First-principles data

B on Si's site next to interstitial Cr in diamond cubic Si in Fd-3m (charge 0, spin 5/2, about C3v symmetry, nucleus: Si with 4 Si at 2.36 to 2.41 Å and 1 Cr at 2.79 Å, 2.79 Å from the atom with the most spin, mean of 3 alike) was studied in DFT-HSE06 (remark: the isotropic part lacks core polarization), where its isotropic ²⁹Si hyperfine coupling a equals -0.56 MHz and its axial ²⁹Si hyperfine coupling b (A∥ = a + 2b) equals -1.31 MHz.